Computed values

tantalum carbide (space group Fm-3m), C-site Bi (BiC), rich limits from the elemental reference phases or the onset of spontaneous vacancy formation, neglecting secondary compound phases by optB86b-vdW on r²SCAN geometries (remark: not checked against measurements; may not be converged with the cell's size) => Bi impurity formation energy in the Ta-rich limit, referenced to bulk Bi 9.63 eV, Bi impurity formation energy in the C-rich limit, referenced to bulk Bi 10.22 eV
α-Al2O3 (space group R-3c), Ge on Al's site next to Ge on Al's site, charge +1, spin 1/2, about C3 symmetry, nucleus: O with 4 Al at 1.85 to 1.98 Å, 4.14 Å from the atom with the most spin, mean of 3 alike by HSE06 hybrid DFT (remark: this charge is never the stable one) => smallest-magnitude principal value of the ¹⁷O hyperfine tensor -3.63 MHz, ¹⁷O principal hyperfine coupling constant (middle by magnitude) -3.73 MHz, ¹⁷O principal hyperfine coupling constant (largest in magnitude) -5.81 MHz, core contribution to the ¹⁷O Fermi contact term 0.42 MHz
thermal ALD of Ru on Ru(0001) from Ru(CH2CHCHCH2)(PhEt), then HI, then H2, doses: 10 Pa for 2 s then 100 Pa for 10 s then 100 Pa for 10 s, with 5 s purges, PhEt: ethylbenzene by a mean-field microkinetic model on RPBE//rev-vdW-DF2 (worse than guessing on published processes) (remark: this model missed its lab check; the precursor already loosens a ligand as it lands; the model has no sink for the precursor's carbon, so any that stays limits growth; no growth of Ru, with solid C favoured; that may be false, as this functional puts deposition too far uphill) => net areal density of Ru atoms added per cycle at 300 °C 0.099 atoms/nm², net areal density of Ru atoms added per cycle at 400 °C 0.088 atoms/nm²
Si3H8* splitting into SiH3SiH2* and SiH3* on the (112) facet of tetragonal MoSi2, Si-terminated, with 9.7 CO per nm² preadsorbed, simulation cell of 1.24 nm² in the surface plane by harmonic transition-state theory on optB88-vdW//rev-vdW-DF2 (remark: the same calculation in rev-vdW-DF2 missed its lab check on clean surfaces' barriers; the surface itself rearranges; the layer rearranges into a lower form than its reference; the layer has a lower arrangement that the search missed; counts from the reactant's rearranged layer; may include a further rebuilding of the surface; only an estimate, as no saddle converged) => log₁₀ of the forward rate constant k_f (s⁻¹) at 200 °C -15.7, log₁₀ of the forward rate constant k_f (s⁻¹) at 300 °C -10.4, log₁₀ of the forward rate constant k_f (s⁻¹) at 400 °C -6.7
gas-phase proton-transfer reaction BHCl2 + H2 → BH2Cl + HCl by ωB97X-D3(BJ) => r_H–Cl (new bond in product 2) 1.28 Å, H–Cl Mayer bond order in the second product (new bond) 0.99
OH/NH-terminated β-Si3N4(0001) (6.0 and 6.0 nm⁻², respectively), one impact of a neutral 25 eV Ar atom, incident along the normal, aimed at a point 0.1 Å from the highest Si atom, on a line that passes 0.96 Å from O 1.2 Å above the top and 1.84 Å from H 1.1 Å above the top, slab at 0 K, at the moment of the greatest force on the projectile by r²SCAN+rVV10 on r²SCAN geometries (remark: not checked against measurements; one trajectory, not a mean) => potential energy referenced to the undisturbed surface and a distant projectile 6.02 eV
P substituting for Al at the coincidence interface of RuAl(110) with N-terminated TiN(111), one solute per 1.64 nm² of interface, lattice-matched at 13:21 surface cells with a 11.3° twist, mismatch strain of 1.7% and -1.2% taken up by TiN by r2SCAN meta-GGA (remark: this method missed its lab check; an idealized interface, with no sites tried inside the TiN; the host has moments that may be an artifact) => ΔW_sep per solute atom (Rice-Wang), solute on the RuAl fracture surface, negative for embrittlement -0.68 eV, change in work of separation per unit area, solute on the RuAl fracture surface -0.07 J/m²
OH/H-terminated Si(100)-(2×1) (one of each per dimer, all OH on the same side of the dimer row), C atom (in a molecule with no bond to the surface; bonded to 3 H and Si; one of 3 alike) of intact adsorbed SiMe3(OMe), at a coverage of 0.85/nm² by PBEsol ΔSCF on r²SCAN+rVV10 geometries (remark: not checked against measurements; the surface is metastable, as it has a lower form) => C 1s XPS binding-energy shift relative to C bonded to 3 H and Si in gas-phase trimethylmethoxysilane -0.36 eV
TiSi2 (Strukturbericht C54), (113) twin boundary, Ni on Ti site, substituted atom: Ti, distance to boundary plane: 1.2 Å, area per solute: 0.72 nm², axis convention: a < b < c by r2SCAN meta-GGA (remark: not checked against measurements) => E_seg vs. substitutional solute in bulk TiSi2 (E_seg < 0: segregation favored) -1.89 eV
interstitially incorporated La in amorphous MoN, initially placed in the largest voids and relaxed, averaged over sites by r2SCAN meta-GGA (remark: not checked against measurements; a learned potential made the glass; an estimate, as the glass settled further at some sites) => heat of solution relative to bulk La -1.98 eV
Ga3AlP4 (space group P-43m), interstitial Ti, an ordered alloy by r²SCAN with HSE06 band edges (remark: a lower state may be missing; a charge may not be stable) => upper limit of the stable charge-state range 4 e, minimum stable charge state -1 e
otherwise adsorbate-free GaSb(110) surface, reaction Cl* + H* → HCl(g) (recombinative desorption) at two bonded surface atoms (Ga-Cl and Sb-H), 1.58 nm² slab cell by HSE06-D3(BJ)//r²SCAN+rVV10 (remark: not checked against measurements) => ΔE_rxn (separated products) 1.19 eV, reaction energy to the adsorbed products, before desorption 0.85 eV, desorption energy of the gaseous product 0.34 eV
reaction Co(iPr-amd)2* → Co(iPr-amd)* + iPr-amd* on Si-terminated CoSi2(111) precovered with 4.0 I per nm², 1.49 nm² cell, iPr-amd: N,N'-diisopropylacetamidinate by harmonic transition-state theory on RPBE//rev-vdW-DF2 (remark: a lower path may have been missed; any barrier to entering the layer is left out; may be too fast, as any rise to the separated fragments isn't counted; may be bound too weakly, as this method favours another spin) => log10 of the reactive sticking probability at 300 °C, assuming no blocking by the layer -43.5
amorphous InGaZnO_x (In/Ga/Zn molar ratio 1/2/1), Zn atom (neighbours O at 1.90, 2.00, 2.01 and 2.08 Å; nearest metal Ga at 2.79 Å; 2.09 Å from the defect) at an O vacancy (charge +2; the missing O was bonded to 1 In and 2 Zn; nearest metals Zn at 2.0 Å, In at 2.0 Å, Zn at 2.1 Å, Ga at 3.5 Å and In at 3.7 Å) by LAK ΔSCF on r²SCAN geometries (remark: not checked against measurements; a learned potential made the glass; includes a lasting rearrangement of the glass; without the cell's charged background, about 0.2 eV higher per unit of positive charge) => Zn 2p core-level binding energy shift relative to the Zn average in the defect-free film 0.90 eV
palladium silicide (space group P-62m), Ti diffusion via vacancies, substitutional on the Pd site, paired with V_Pd by r2SCAN meta-GGA (remark: not checked against measurements) => E_b(solute–vacancy), with E_b > 0 for attraction 0.06 eV
rutile titanium dioxide (space group P4_2/mnm), Ti-site Al complexed with H at an interstitial site (Al_Ti–H_i), charge -1, spin 1/2, about C1 symmetry, nucleus: H with 1 O at 0.98 Å, part of the defect, 5.56 Å from the atom with the most spin by PBEsol on HSE06 geometries => isotropic ¹H HFCC a_iso 0.00 MHz, electron–nuclear dipolar coupling A_dip of ¹H (A∥ = A_iso + 2A_dip) 0.27 MHz, N↑ − N↓ in the atom's Voronoi cell 0.000 electrons
Cl/Ge(001)-(2×1), Cl-covered everywhere but the reaction site, reaction NH3(g) → NH2* + H* (dissociative adsorption) at the two atoms of one dimer (bare Ge and bare Ge), 2.56 nm² slab cell by RPBE//r²SCAN+rVV10 (remark: not checked against measurements) => adsorption energy of the reactant before it reacts (negative values mean binding) -1.27 eV, reaction energy from separated reactants to product -0.50 eV
gaseous SiH2(nBu), name: butyldihydridosilicon by G0W0@ωB97X-D3(BJ)//ωB97X-D3(BJ) (remark: not checked against measurements) => negative of the energy of occupied level 7 relative to vacuum, counted from the highest, degenerate levels grouped 13.3 eV, negative of the energy of occupied level 8 relative to vacuum, counted from the highest, degenerate levels grouped 14.2 eV, negative of the energy of occupied level 9 relative to vacuum, counted from the highest, degenerate levels grouped 14.9 eV, negative of the energy of occupied level 10 relative to vacuum, counted from the highest, degenerate levels grouped 15.9 eV, negative of the energy of occupied level 11 relative to vacuum, counted from the highest, degenerate levels grouped 16.8 eV, negative of the energy of occupied level 12 relative to vacuum, counted from the highest, degenerate levels grouped 17.2 eV
ZnO(0001) (wurtzite, hydroxylated, 5.6 bridging OH/nm²), C atom (bonded to O and 2 C, and to O of the surface) of intact adsorbed acetylacetone (enol), at a coverage of 0.92/nm² by HSE06 ΔSCF on r²SCAN+rVV10 geometries (remark: not checked against measurements; the slab has an unscreened polarization field; at best metastable, as a reacted form is lower; a bond of the surface opens) => C 1s BE relative to C coordinated to O and 2 C in acetylacetone vapor (1.31, 1.38 and 1.49 Å from the adjacent heavy atoms) -1.87 eV
clean β-Mo2N(001), etch step HF(g) → F (on 1 Mo) + H (on 1 N) (HF splitting its H-F bond, starting over Mo and N), lateral cell area of 1.44 nm² by r²SCAN+rVV10 (remark: its electronic state is in doubt; r2SCAN+rVV10's magnetism here may be an artefact; the surface is metastable, as it has a lower form) => Bader charge on the reacting N atom in the transition state -1.58 e, Bader charge on the reacting Mo atom in the transition state 1.07 e, Bader charge on the reacting F atom in the transition state -0.75 e, Bader charge on the reacting H atom in the transition state 0.62 e
fluorite calcium fluoride, Ca-site Re (ReCa) by DD-RSH-CAM (remark: spin-orbit coupling matters here, and is left out; less sure for a partly filled d or f shell; the host's gap may be too wide) => triple donor level (3+/2+) above E_v 5.81 eV, triple donor level (3+/2+) below E_c 7.53 eV, double donor level (2+/1+) above E_v 7.32 eV, double donor level (2+/1+) below E_c 6.02 eV, donor level (1+/0) above E_v 9.31 eV, donor level (1+/0) below E_c 4.03 eV
Sn_Ga-F complex near the a-HfO2/a-InGaZnO4 interface, z = 1.1 Å into amorphous InGaZnO4, with z = 0 at interface 1 by HISS (remark: one site in one model; a lower state of another sort isn't counted; the passivant doesn't stay bonded at the defect; includes a wider rearrangement of the stack; not checked against measurements) => fluorine binding energy (positive when bound, relative to the free atom) for E_F at the top of the valence band of amorphous InGaZnO4 4.93 eV, binding energy with respect to atomic F (positive = exothermic binding) at E_F = E_V + E_g/2 of amorphous InGaZnO4 3.16 eV
antipolar orthorhombic (Pbca) HfO2 with S on 6.25% of the anion sites, no applied stress or strain, modeled with a Hf32O60S4 cell by HSE06 on r²SCAN+rVV10 geometries (remark: not checked against measurements) => energy above the polar orthorhombic phase (Pca2_1) -29.5 meV per formula unit
gaseous MoOCl, name: chlorooxomolybdenum by G0W0@ωB97X-D3(BJ)//ωB97X-D3(BJ) (remark: not checked against measurements) => negative of the energy of occupied level 1 relative to vacuum, counted from the highest, degenerate levels grouped 8.5 eV, negative of the energy of occupied level 2 relative to vacuum, counted from the highest, degenerate levels grouped 10.1 eV, negative of the energy of occupied level 3 relative to vacuum, counted from the highest, degenerate levels grouped 12.0 eV, negative of the energy of occupied level 4 relative to vacuum, counted from the highest, degenerate levels grouped 12.0 eV, negative of the energy of occupied level 5 relative to vacuum, counted from the highest, degenerate levels grouped 12.3 eV, negative of the energy of occupied level 6 relative to vacuum, counted from the highest, degenerate levels grouped 12.4 eV
bare GaAs(111)A-(2×2), reaction AsH2C(CH3)3(g) → AsHC(CH3)3* + H* (dissociative adsorption; AsHC(CH3)3 goes to the Ga atom and H to the As atom) at two bonded surface atoms (bare Ga and bare As), 1.66 nm² slab cell by rev-vdW-DF2//r²SCAN+rVV10 (remark: r2SCAN+rVV10 missed its lab check on barriers) => activation energy from the adsorbed state 1.12 eV, transition state energy with respect to the isolated reactants 0.53 eV, reverse activation barrier E_a(rev) 0.91 eV, effective energy barrier (largest climb from any state to any later state on the path) 1.12 eV
interstitially incorporated Ru in amorphous TeO2, q = 0, average of the lowest-energy sites of the cells by r²SCAN+rVV10 on r²SCAN geometries (remark: not checked against measurements; a learned potential made the glass) => heat of solution relative to bulk Ru 1.20 eV, E_sol (ref. free Ru atom) -5.48 eV
a C vacancy with added H near the interface of SiO2 on the polar faces of 4H-SiC, 3.8 Å into the 4H-SiC from interface 1, the Si face, (0001), of 4H-SiC against SiO2 by HSE06 hybrid DFT (remark: one site in one model; this method missed its lab check) => isotropic hyperfine coupling constant A_iso of the 29Si nucleus with the most spin density, charge state +2 -113.6 MHz
P21/c HfO2 co-doped with 12.5% La on the cation sublattice and 6.25% F on the anion sublattice, fully relaxed Hf28La4O60F4 supercell, one special quasi-random structure by HSE06 hybrid DFT (remark: not checked against measurements) => smallest of the three pseudocubic lattice parameters 5.221 Å, second-longest pseudocubic lattice parameter 5.239 Å, longest cell edge in the pseudocubic setting 5.391 Å
zinc-blende boron nitride, N-site O complexed with a B-site vacancy (ON–VB), charge -1, spin 1/2, about Cs symmetry, nucleus: N with 4 B at 1.56 to 1.59 Å, 2.44 Å from the atom with the most spin, mean of 2 alike by HSE06 hybrid DFT => isotropic part of the nitrogen-14 hyperfine tensor 7.62 MHz, dipolar hyperfine coupling T of ¹⁴N (A∥ = A_iso + 2T) 2.51 MHz, quadrupolar coupling constant C_Q for nitrogen-14 0.17 MHz, EFG asymmetry (V_xx − V_yy)/V_zz 0.08, N↑ − N↓ in the atom's Voronoi cell 0.039 electrons, s-projected spin magnetization within the atom's PAW sphere 0.003 electrons
bromine-doped 2H-WSe2 (P63/mmc) at a doping level of 6.7×10²⁰ atoms/cm³ (2.08% Se-site substitution), periodically doped bulk layered solid, neutral dopants, cell held at the pristine r2SCAN+rVV10 size and shape, no spin-orbit interaction by r²SCAN on r²SCAN+rVV10 geometries (remark: the same calculation in HSE06 missed its lab check) => calculated Δ(E_C − E_V) on doping for the host-like band edges -0.046 eV
perovskite SrTiO3 with 4 Bi for Sr and 4 Sc for Ti in 8 formula units, one quasi-random cell, stress-free, space group Cc, pseudocubic axes a ≤ b ≤ c by DFT-LDA (remark: not checked against measurements; the cell is polar, so this may be a frozen ferroelectric's response; omits the quantum motion that keeps real SrTiO3 non-polar; includes local shifts around the defects) => ionic polarisation using formal charges 41.4 μC/cm2
pre-reaction complex of the gas-phase protolysis InF3 + (CH3)3CNH2 → In((CH3)3CNH)F2 + HF, multiplicity = 1 by ωB97X-D3(BJ) => relative entropy at 298 K and 1 bar (vs. separated reactants) -159.6 J/(mol K), sum of Hirshfeld charges on the atoms of the first reactant -0.37 e